With ωB97X-D3(BJ), we obtain for gaseous W(OH)3⁻ (triplet, anion of: trihydroxotungsten) a center–ligand internuclear distance R(W–O) of 1.942 angstrom and an O–W–O interatomic angle of 120 °.
Calculations on a substitutional nitrogen atom in diamond-cubic germanium (μ_tot(q = +1) = 0 μB, μ_tot(q = 0) = 1 μB) with HSE06 hybrid DFT (remark: such energies were too low in their lab check) yield a photon energy of vertical emission on electron capture at charge +1, if radiative of 0.45 eV, an E_opt (vertical), electron photoionization to the conduction band from charge 0 of 0.51 eV, a vertical transition energy for radiative hole capture, initial charge state 0 of 0.28 eV and a vertical absorption energy for exciting a valence band electron to the defect at charge +1 of 0.34 eV.
Calculations on the asymmetric 101° grain boundary (-1 -2 0)/(0 2 1) in C49 ZrSi2 with LAK + Landauer transport (remark: the same calculation in r2SCAN missed its lab check on pure metals' clean boundaries; a form of nearly equal energy has another resistance; may not be converged) yield a specific resistance of 5.79 fΩ m², an average electron reflection coefficient, incident from the (-1 -2 0) grain of 62.5 %, an average electron reflection coefficient, incident from the (0 2 1) grain of 68.0 % and a Landauer–Büttiker conductance per unit area of 0.1127 ×10¹⁵ S/m².
Calculations on vacancy-mediated migration of platinum in hexagonal TaSi2 (tantalum disilicide) in P6_222 (substituting for Ta, as a complex with a vacant Ta site) with RPBE on r2SCAN geometries (remark: not checked against measurements) yield a binding energy of the solute–vacancy pair (positive values mean binding) of 0.30 eV.
With r2SCAN+rVV10, we obtain for the reaction P-O + H2 → P-H + H-O of one molecule with one P-O bond in borophosphosilicate glass (BPSG) with 3 B and 2 P atoms per 14 Si atoms (Si28B6P4O75 cell) (one site chosen for a low-lying TS, bond length 1.56 Å, attacked P neighbors: 4 O, leaving O neighbors: 1 P + 1 Si, P–O–Si angle: 152°) (remark: barely checked against measurements; the glass is a bond-switching model; other bonds change too; probably about 0.2 eV too low, to judge by coupled cluster on molecules; the highest of 3 saddles; the H passes by way of another atom; a higher saddle may lie on the way) a ΔE‡ (relative to the separated gas molecule and glass) of 1.64 eV and a barrier height from the molecule's lowest-energy configuration adjacent to the bond of 1.35 eV.
With RPBE on rescaled r2SCAN geometries, we obtain for one carbon atom introduced into the amorphous Ta2N structure (in one cell, at the most stable site, with nearby atoms Ta 2.12, Ta 2.16, Ta 2.18, Ta 2.20, Ta 2.27, Ta 2.42 Å away, without zero-point energy) (remark: not checked against measurements; a learned potential made the glass) a solution energy at the most stable site (per atom, from diamond) of -0.99 eV.
With r2SCAN meta-GGA, we obtain for S solute at the Σ5(310)[001] STGB in fcc Cu (one solute per 0.81 nm² of GB, occupying the Cu site that is most compressed) (remark: this method missed its lab check) a solute binding energy relative to a substitutional site in bulk Cu, negative if bound of -0.88 eV.
With PW6B95-D3(BJ)//ωB97X-D3(BJ), we obtain for the post-reactive complex in the gas-phase abstraction reaction of WCl6 with CH3 to give WCl5 and CH3Cl (S = 1/2) (remark: not checked against measurements; strong spin-orbit coupling is left out) a H(298 K) − ΣH(free reactants, 298 K) of -162.9 kJ mol⁻¹.
Calculations on bis(ethylbenzene)molybdenum adsorbed on a full inhibitor layer of acetic acid (bound by AcOH + NH2* → C2H3O2* + NH3; 4.3 per nm²), less one molecule per cell, on amorphous Si3N4 with 4.3 NH2 and 4.3 NH per nm² (1.16 nm² cell) with HSE06-D3(BJ)//r2SCAN+rVV10 (remark: not checked against measurements; one patch of a glass that a learned potential made; the slab has a lower form) yield a molecular adsorption energy (negative if bound) of -1.10 eV.
With rev-vdW-DF2 with spin-orbit coupling, we obtain for an antiparallel bilayer of boron phosphide on WS2 in AbA Cb stacking (stacking notation starts at the bottom, capitals mark anions, common in-plane lattice imposed on the layers) (remark: not checked against measurements) a valence-band maximum (VBM) at K vs. vacuum above the slab of -5.247 eV, a fraction of the VBM state localized on layer 1 from the bottom of 42 %, a fraction of the VBM state localized on layer 2 from the bottom of 57 %, a CBM energy at the K point referenced to the top-surface vacuum level of -4.412 eV, a proportion of the conduction-band-edge state localised in layer 1 from the bottom of 2 % and a proportion of the conduction-band-edge state localised in layer 2 from the bottom of 98 %.
With r2SCAN+rVV10, we obtain for the Mo/o-Hf0.5Zr0.5O2/Mo stack in short circuit ((001)-oriented Pca2_1 film, (110)-oriented metal) (sharp-interface monodomain model, 10 cation planes, ordered alloy supercell, Mo (bcc, Im-3m) strained to the film's in-plane cell, cubic fluorite reference for P) (remark: not checked against measurements) an out-of-plane zero-field polarization of the structure at the film center, relative to cubic fluorite of 53.8 μC/cm², a mid-film electric displacement of 53.4 μC/cm², an out-of-plane lattice strain in the center of the film relative to bulk under the same in-plane strain of 0.0 % and an average out-of-plane polar displacement of cations relative to anions in the bulk of 0.29 angstrom.
With r2SCAN+rVV10, we obtain for Al(NMe2)3 adsorbed on Si(100)-(2×1), with one H on each dimer atom (coverage 0.85 per nm², reacted: AlC6H19N3 (with H from the surface, on Si)) (remark: not checked against measurements; counts from the monomer, though the vapour can be largely dimers; other products may be lower) a reactive adsorption energy relative to the gas-phase molecule (negative = exothermic) of -1.45 eV.
With PBEsol ΔSCF on r2SCAN+rVV10 geometries, we obtain for a Si atom (in C3H10NOSi; bonded to O, N and C, and to O of the surface) of the adsorbed product of the step O-SiMe2(NMe2)* + H2O → O-SiMe(NMe2)(OH)* + CH4 (earlier: SiMe2(NMe2)2 binds at O-H and loses NMe2 as HNMe2) on α-cristobalite SiO2(101) surface with 4.9 single silanol groups per nm² (adsorbed at a surface density of 0.61 × 10¹⁴ per cm²) (remark: its lab check passed, but had no case like this; the product may have lower forms) a Si 2p3/2 core ionization energy (relative to the vacuum level of the surface with no adsorbate, calibrated using one experimental peak) of 107.36 eV and a ΔE_B(Si 2p3/2) relative to the substrate line of -1.05 eV.
With r2SCAN with HSE06 band edges + a polaron self-interaction correction, we obtain for a sodium-for-germanium substitution in rutile germanium dioxide (remark: an unsure finite-size correction; the host's gap may be too narrow) a (2-/3-) CTL above the VBM of 1.96 eV and a (2-/3-) CTL below the CBM of 1.79 eV.
With DFT-LDA, we obtain for rutile TiO2 with 1 Zr for Ti in 8 formula units ((110) film clamped to the lattice of RuO2, space group C2, the ideal rutile cell's axes a ≤ b) (remark: not checked against measurements; functionals give different space groups; for one orientation of the dopants; the cell is polar, so this may be a frozen ferroelectric's response; undoped rutile TiO2 comes out much too soft; includes local shifts around the defects) a polarization P from ionic displacements and formal charges of 4.1 μC/cm².
With HSE06 on r2SCAN geometries, we obtain for an In atom (with a share of the trapped electrons; neighbours O at 2.15, 2.19, 2.33 and 2.42 Å; nearest metal Zn at 2.72 Å; 2.77 Å from the defect) at an O vacancy holding one H (charge -1; as H on metal; the missing O was bonded to 2 In and 2 Ga; nearest metals Ga at 2.1 Å, In at 2.4 Å, Ga at 2.4 Å, In at 2.8 Å and In at 3.2 Å) in non-crystalline InGaZnO4 formed by cooling at 270 kelvin per picosecond (remark: such values missed their lab check, which had only other elements; a learned potential made the glass; it may ionize in a larger cell; metals trap two of the electrons, and in HSE06 such forms are almost never as stable as charge +1; includes a lasting rearrangement of the glass) a ¹¹⁵In quadrupolar coupling constant C_Q of -239 MHz and a quadrupolar asymmetry parameter η_Q of 0.82.
Calculations on an N atom (bonded to 5 Ti at 2.09 to 2.26 Å and 1 Al at 2.11 Å; in the electrode's outer plane) in a stack of amorphous Al2O3 between TiN(001) electrodes with 5.2 more O per nm² with r2SCAN meta-GGA (remark: one small model of the interface; the stack has a lower, rebuilt form) yield a Bader charge on N in the ground state of -1.83 e.
Calculations on the reaction Si-Si + H2O → Si-OH + H-Si of one molecule with one Si-Si bond in silicon-rich hydrogenated amorphous silicon nitride (SiN:H) with 13% H (modelled as Si52N56H16) (at one 2.34 Å bond picked as typical, with the attacked Si bonded to 3 N and 1 Si, and the leaving Si to 2 N and 2 Si at angles of 98°, 118° and 121° to the bond, before the molecule comes) with r2SCAN+rVV10 (remark: the glass is a bond-switching model) yield an attacked-Si Bader charge of 2.14 e and a partial charge (Bader) on the leaving Si of 1.75 e.
Calculations on Ti_Si antisite paired with an Si interstitial in orthorhombic TiSi2 (titanium disilicide) in Cmcm (energetically most favorable configuration among those sampled) with PBEsol + dilute-defect thermodynamics (remark: not checked against measurements) yield an Arrhenius formation energy at 300 °C at exact stoichiometry of 5.86 eV, an apparent defect formation energy at 300 °C, 0.2 at.% excess Si of 6.91 eV and an apparent defect formation energy at 300 °C, 0.2 at.% excess Ti of 4.35 eV.
Calculations on the dissociative attachment process e + SnH2Cl → Cl + SnH2⁻ in the gas phase with PBE0-D3(BJ)//ωB97X-D3(BJ) (remark: not checked against measurements) yield a thermochemical onset at 0 K of 1.69 eV.
Calculations on interstitial Ti in 4H-SiC in P63mc (net spin 1 μB at charge +3 and 2 μB at charge +2) with DD-r2SCAN (remark: such values missed their lab check) yield a photon energy of vertical emission on electron capture at charge +3, if radiative of 2.27 eV, an E_opt (vertical), electron photoionization to the conduction band from charge +2 of 3.09 eV, a vertical transition energy for radiative hole capture, initial charge state +2 of 0.41 eV and a vertical absorption energy for exciting a valence band electron to the defect at charge +3 of 1.23 eV.
With ωB97M-V//r2SCAN+rVV10, we obtain for In(NMe2)3 adsorbed on bare bixbyite In2O3(111) (adsorbed without dissociation, 0.56/nm²) (remark: not checked against measurements; counts from the monomer, though the vapour can be largely dimers) an energy of adsorption, negative when adsorption is favorable of -4.11 eV.
Calculations on SiHCl adsorbed on Si-terminated Mo3Si(110) with rev-vdW-DF2 (remark: this method missed its lab check; some starts fell apart, so it may be short-lived) yield a formation energy (gas-phase references: SiH4, HCl, H2) of -1.80 eV.
Calculations on V_O + S near the interface of a-HfO2 on a-In3GaZn2O8 (distance from interface 1 into the amorphous In3GaZn2O8: 0.5 Å) with HSE06 hybrid DFT (remark: one site in one model; the glass itself may hold the carrier; includes a wider rearrangement of the stack; this method missed its lab check) yield a thermodynamic transition level ε(+4/0) relative to the valence band maximum of amorphous In3GaZn2O8 of 1.39 eV.
With scalar-relativistic LDA, we obtain for an isolated neutral Ca–Hg atom pair (pair energy minus the sum of the isolated-atom energies, lowest state found) (remark: not checked against measurements) an E_int at R = 2.2 Å of 2.167 eV, an E_int at R = 2.4 Å of 0.920 eV, an E_int at R = 2.6 Å of 0.258 eV, an E_int at R = 2.8 Å of -0.077 eV, an E_int at R = 3 Å of -0.230 eV and an E_int at R = 3.25 Å of -0.289 eV.
Calculations on a C atom (in C2H5; bonded to 3 H and C; one of 2 alike) of reacted AlEt3 (split into C2H5Al (on O) and 2 × C2H5 (on Al)) on clean α-Al2O3(0001) (adsorbed at a surface density of 0.73 × 10¹⁴ per cm²) with HSE06 ΔSCF on r2SCAN+rVV10 geometries (remark: not checked against measurements; other products may be lower) yield a C 1s chemical shift ΔE_b against C with 3 H and one C as neighbours in a free triethylaluminium (TEAl) molecule of -1.65 eV.
With rev-vdW-DF2, we obtain for the reaction CCH2OH* → CH2C* + OH* on Co(0001) (remark: this method missed its lab check) a reaction barrier measured from the adsorbed reactant of 0.65 eV.
Calculations on a Pca2_1 HfO2(001) ferroelectric capacitor with Si-terminated WSi2(001) electrodes under short-circuit boundary conditions (8 cation planes thick, tetragonal WSi2 strained to fit the film, abrupt single-domain model, polarization counted from cubic fluorite) with LDA on r2SCAN+rVV10 geometries (remark: the same calculation in HSE06 missed its lab check) yield an E_C − E_F at the interface that the polarisation points away from of 1.54 eV, an electron barrier Φ_e at the interface with positive bound polarization charge of 2.14 eV, a p-type Schottky barrier with polarisation pointing away from the interface of 2.82 eV and an E_F − E_V at the interface that the polarisation points towards of 2.22 eV.
Calculations on Co grown pseudomorphically on Ag(110) (1 ML thick) with r2SCAN+rVV10 yield a work function Φ of 4.21 eV, a shortest bond from the contact layer to a substrate Ag atom of 2.59 angstrom, a Bader charge q per atom, first atomic layer of 0.21 e, an absolute Hirshfeld spin moment per atom of the top layer of 2.08 Bohr magnetons and a d-band center of the top layer relative to the Fermi level of -1.23 eV.
With HSE06 ΔSCF on r2SCAN geometries, we obtain for an In atom (with a share of the trapped electrons; neighbours O at 2.16, 2.22, 2.25, 2.32 and 2.33 Å; nearest metal In at 2.88 Å; 1.8 Å from the defect) at an O vacancy (charge 0; the missing O was bonded to 3 In; nearest metals In at 1.7 Å, In at 1.8 Å, In at 2.2 Å, In at 3.2 Å and Ga at 3.6 Å) in amorphous multicomponent oxide with In, Ga and Zn cations in a mole ratio of 3:1:1 (remark: not checked against measurements; a learned potential made the glass) an indium 3d core-level binding energy minus its mean value in the film without defects of -0.43 eV.
Calculations on an S atom (bonded to 2 Ru and Al of the surface) of reacted H2S (split into S (on Al and Ru) and 2 × H (on Ru)) on pristine RuAl (110) facet (adsorbed at a surface density of 1.00 × 10¹⁴ per cm²) with RPBE ΔSCF on r2SCAN+rVV10 geometries (remark: not checked against measurements; other products may be lower) yield a XPS chemical shift of S 2p3/2 vs. S bonded to 2 H in H2S(g) (adsorbate-free surface work function added) of -4.41 eV.
Calculations on the reaction AlBrI2* → AlI2* + Br* on Al-terminated γ-TiAl(110) with r2SCAN+rVV10//rev-vdW-DF2 (remark: this method puts whole depositions too far uphill; the slab's lower magnetic state isn't used) yield a ΔE_r (each adsorbed species calculated separately) of 0.03 eV.